DFT results

tetragonal Fe₂As (#129) (biaxial ε_∥ = -0.75%, (001) plane) was studied in DFT (PBE), where its strain normal to the (001) plane equals 0.596 %.